CaHf7S12 [#12], compare: mixture; RPBE against the same mixture relaxed again; ΔE_RPBE vs. competing-phase mixture 28 meV/atom
TiNb10VB24 [#187], compare: mixture; RPBE against the same mixture relaxed again; ΔE_RPBE vs. competing-phase mixture 2 meV/atom
La3AlC [#221], compare: mixture; RPBE against the same mixture; ΔE_RPBE vs. competing-phase mixture 41 meV/atom
CsBe2ScAl6V2O18 [#166], compare: mixture; RPBE against the same mixture relaxed again; ΔE_RPBE vs. competing-phase mixture 34 meV/atom
Y3ThGe3 [#161], compare: mixture; RPBE against the same mixture relaxed again; ΔE_RPBE vs. competing-phase mixture 36 meV/atom
Ta4Ag3Al4C2 [#164], compare: mixture; RPBE against the same mixture relaxed again; ΔE_RPBE vs. competing-phase mixture 24 meV/atom
CaTi2Nb4N10 [Cm], compare: mixture; RPBE against the same mixture relaxed again; ΔE_RPBE vs. competing-phase mixture 59 meV/atom
Zn14AuHf13O42 [#1], compare: mixture; RPBE against the same mixture relaxed again; ΔE_RPBE vs. competing-phase mixture 89 meV/atom